DFT results

Calculations on a defect pair of a Mg dopant on a Si site and a B dopant on a Si site in 4H-silicon carbide (4H polytype, charge -2, spin 1/2, on the quasi-cubic site of Si and the quasi-cubic site of Si, about C1 symmetry, nucleus: Si with 4 C at 1.87 to 1.90 Å, 4.36 Å from the atom with the most spin) with DD-PBE0 on HSE06 geometries (remark: the isotropic part lacks core polarization) yield a ²⁹Si a_iso of -11.7 MHz and an anisotropic HF interaction constant b for ²⁹Si (defined by A∥ = a + 2b) of -2.55 MHz.